According to r2SCANh, Sr4SbAsBr2 [I-4m2] (remark: doubtful: it includes the strain energy of another functional's geometry) has a ΔE_mix vs. I41/amd Sr2SbBr and I41/amd Sr2AsBr of 7.498 meV/atom.